With HSE06, we obtain for a (11-20)-oriented CrWN2 surface (space group R3m, #160) (thickness t = 7.1 Å) (remark: not the ground state) a workfunction of 4.32 eV.
Calculations on Ag substituting for Mo in MoP2 (space group Cmc21) (1 in 12) with r2SCAN yield a DOS near E_F (about ±0.4 eV) of 0.210 states/eV per atom.
Calculations on Sn2PtSe6 (space group P-31m) with HSE06 yield a theoretical maximum gap around the Fermi energy of 1.503 eV and a theoretical energy separation between the highest filled and lowest empty states of 1.503 eV.
Calculations on TaSn2 (space group I4/mcm) with PBEsol yield a DOS near E_F (about ±0.4 eV) of 0.566 states/eV per atom.
Calculations on a V_Sc^{0} center in Sc2WBiO8 (space group Cmmm, #65) (24-atom supercell) with r2SCAN+SOC yield a DOS near E_F (about ±0.4 eV) of 0.458 states/eV per atom.
With r2SCAN, we obtain for a (110)-oriented Ir2PdGa3 surface (space group P4/mmm, #123) (thickness t = 10.3 Å) a DOS near E_F (about ±0.2 eV) of 0.364 states/eV per atom.
Calculations on a V_Ti^{0} center (site 2 of 3) in Ti4Ni2P3 (space group Amm2, #38) (36-atom supercell) with r2SCAN yield an average nearest-neighbor outward relaxation at the defect site of -0.040 Å and a largest host-atom relaxation distance of 0.074 Å.
Calculations on the (10-10) surface of BaPt3 (space group R-3m) (7.9 Å film) with r2SCAN yield a mean nearest-neighbour (NN) spacing of 2.682 Å, a distance between the top and bottom atomic planes of the slab of 7.699 Å and a shortest interatomic contact of 2.544 Å.